{"compound": "Ta2NbIn2S6", "space_group": "C2", "system": "S_i[0], 33 atoms per supercell, pure elements as reference", "method": "HSE06", "remark": "doubtful: it includes the strain energy of another functional's geometry", "formation energy [eV]": 0.95}
{"compound": "Mg2Cd3Se2Te3", "space_group": "Cm", "system": "V_Mg[0] (next to 3 Se and 1 Te), 30 atoms per supercell, pure elements as reference", "method": "PBEsol+D3(BJ)", "remark": "doubtful: it includes the strain energy of another functional's geometry", "formation energy [eV]": 4.42}
{"compound": "Ba3ZrTa2O9", "space_group": "P4/mmm", "system": "Zr_i[0], 30 atoms per supercell, pure elements as reference", "method": "MACE-MPA-0 (machine-learned potential)", "formation energy [eV]": 6.79}
{"compound": "LuGe2TaO8", "space_group": "I-4", "system": "V_Ge[0] (site 2 of 2), 24 atoms per supercell, pure elements as reference", "method": "HSE06", "formation energy [eV]": 11.07}
{"compound": "CuGa4AlO8", "space_group": "F-43m", "system": "neutral Al-on-Ga antisite, 28-atom cell, from the pure elements", "method": "LDA", "remark": "doubtful: it includes the strain energy of another functional's geometry", "formation energy [eV]": -2.98}
{"compound": "TaSiC2", "space_group": "P-4m2", "system": "neutral C-on-Si antisite, 32-atom cell, from the pure elements", "method": "PBEsol", "formation energy [eV]": 4.31}
{"compound": "Ga5AlP3Sb3", "space_group": "Pmm2", "system": "neutral P-on-Ga antisite (site 1 of 5), 24-atom cell, from the pure elements", "method": "r2SCAN", "formation energy [eV]": 2.16}
{"compound": "Zr3Rh2AuAl3", "space_group": "P-62m", "system": "N_i[0], 27 atoms per supercell, pure elements as reference", "method": "WC", "remark": "doubtful: it includes the strain energy of another functional's geometry", "formation energy [eV]": -1.52}
{"compound": "vacancy-ordered double perovskite cesium hexachlorotellurate", "space_group": "Fm-3m", "system": "V_Cl[0], 36 atoms per supercell, pure elements as reference", "method": "r2SCAN", "formation energy [eV]": 2.01}
{"compound": "MgSn2O3", "space_group": "Pmmn", "system": "neutral Mg interstitial, 24-atom cell, from the pure elements", "method": "LAK", "remark": "doubtful: it includes the strain energy of another functional's geometry", "formation energy [eV]": 0.12}
{"compound": "Ga2B3N5", "space_group": "Cm", "system": "neutral Ga vacancy (site 2 of 2), 30-atom cell, from the pure elements", "method": "HSE06", "formation energy [eV]": 5.29}
{"compound": "Fe9Co2Pt", "space_group": "P4/mmm", "system": "V_Fe[0] (next to 4 Co and 10 Fe), 24 atoms per supercell, pure elements as reference", "method": "SCAN+rVV10", "remark": "doubtful: it includes the strain energy of another functional's geometry", "formation energy [eV]": 2.87}
{"compound": "CaNiPt3O8", "space_group": "R-3m", "system": "Ni_Pt[0], 26 atoms per supercell, pure elements as reference", "method": "PBEsol", "formation energy [eV]": -0.50}
{"compound": "Mg5PdAl", "space_group": "P4/mmm", "system": "V_Al[0], 56 atoms per supercell, pure elements as reference", "method": "PET-OMAD-S (machine-learned potential)", "formation energy [eV]": 0.92}
{"compound": "Zr4Ni7Ge6", "space_group": "Im-3m", "system": "V_Zr[0], 34 atoms per supercell, pure elements as reference", "method": "MACE-MPA-0 (machine-learned potential)", "formation energy [eV]": 2.86}
{"compound": "Ta2WSe4Te2", "space_group": "P3m1", "system": "V_Te[0] (site 2 of 2), 36 atoms per supercell, pure elements as reference", "method": "rVV10", "remark": "doubtful: the cell isn't fully relaxed", "formation energy [eV]": 2.03}
{"compound": "Ba8Sb5Te", "space_group": "I-4", "system": "neutral N interstitial, 28-atom cell, from the pure elements", "method": "HSE06", "remark": "doubtful: it includes the strain energy of another functional's geometry", "formation energy [eV]": 1.61}
{"compound": "Ag3GaAl2", "space_group": "Pmmn", "system": "H_i[0], 24 atoms per supercell, pure elements as reference", "method": "HSE06", "remark": "doubtful: it includes the strain energy of another functional's geometry", "formation energy [eV]": 0.93}
{"compound": "Ir3CuAl4", "space_group": "P4/mmm", "system": "neutral Ir vacancy (site 1 of 2), 32-atom cell, from the pure elements", "method": "HSE06", "remark": "doubtful: it includes the strain energy of another functional's geometry", "formation energy [eV]": 2.20}
{"compound": "MgY2Rh", "space_group": "P4/mmm", "system": "He_i[0], 32 atoms per supercell, pure elements as reference", "method": "r2SCAN", "formation energy [eV]": 1.83}
{"compound": "MgZr3O", "space_group": "Pm-3m", "system": "V_Mg[0], 35 atoms per supercell, pure elements as reference", "method": "PBEsol", "formation energy [eV]": 2.48}
{"compound": "KTlTeSe4", "space_group": "Cm", "system": "neutral Te-on-Se antisite (site 2 of 2), 28-atom cell, from the pure elements", "method": "r2SCAN", "formation energy [eV]": 0.19}
{"compound": "CaMg2La", "space_group": "Fm-3m", "system": "neutral Mg vacancy, 32-atom cell, from the pure elements", "method": "r2SCAN+SOC", "remark": "doubtful: it includes the strain energy of another functional's geometry", "formation energy [eV]": 1.12}
{"compound": "Mn4ZnGaC2", "space_group": "P-6m2", "system": "neutral Ga vacancy, 32-atom cell, from the pure elements", "method": "r2SCAN", "formation energy [eV]": 1.86}
{"compound": "Ga5AlAs6", "space_group": "P31m", "system": "V_Ga[0] (site 1 of 2), 36 atoms per supercell, pure elements as reference", "method": "r2SCAN+rVV10", "remark": "doubtful: it includes the strain energy of another functional's geometry", "formation energy [eV]": 3.80}
{"compound": "YCuSe2", "space_group": "P21/c", "system": "Li_i[0], 32 atoms per supercell, pure elements as reference", "method": "PET-OMAD-S (machine-learned potential)", "formation energy [eV]": -0.45}
{"compound": "Ca2Pd9Bi", "space_group": "P4/mmm", "system": "neutral Ca vacancy, 24-atom cell, from the pure elements", "method": "PBEsol", "formation energy [eV]": 4.01}
{"compound": "Sc3PtGa2Al3", "space_group": "P-62m", "system": "Sc_Al[0], 27 atoms per supercell, pure elements as reference", "method": "r2SCAN+SOC", "remark": "doubtful: it includes the strain energy of another functional's geometry", "formation energy [eV]": 1.14}
{"compound": "Ba4SrGaAl5", "space_group": "P-6m2", "system": "neutral Ba vacancy (16-fold site), 44-atom cell, from the pure elements", "method": "HSE06", "remark": "doubtful: it includes the strain energy of another functional's geometry", "formation energy [eV]": 1.48}
{"compound": "La2MnAu3Ge4", "space_group": "P-4m2", "system": "neutral Ge vacancy (site 3 of 3), 30-atom cell, from the pure elements", "method": "SevenNet-l3i5 (machine-learned potential)", "formation energy [eV]": 0.96}
{"compound": "InGaAlP3", "space_group": "Cc", "system": "P_Al[0], 36 atoms per supercell, pure elements as reference", "method": "MACE-MPA-0+D3(BJ) (machine-learned potential)", "formation energy [eV]": 2.40}
{"compound": "NdPd3S4", "space_group": "Pm-3n", "system": "V_Nd[0], 32 atoms per supercell, pure elements as reference", "method": "SevenNet-l3i5 (machine-learned potential)", "formation energy [eV]": 5.79}